[HSE06] rhombohedral PdNi3 [R-3m, No. 166], (10-10) face, 3.7 Å film (remark: doubtful: it includes the strain energy of another functional's geometry): surface energy γ = 1.61 J/m²
[r2SCAN+SOC] tetragonal Zr2IrNi3Si4 [P-4m2, No. 115], point defect Ta(Zr), 1 in 8: ΔE_sub = 2.04 eV
[SCAN+rVV10] cubic Ta3Sn [Pm-3n, No. 223], point defect Ca(Sn), 1 in 8: ΔE_sub = 3.88 eV
[PBEsol] triclinic Ti7WO16 [P1, No. 1] (remark: doubtful: the cell and its end members may not have kept one structure): mixing energy relative to TiO2 and WO2 in the P21/c structure = -7.391 meV atom⁻¹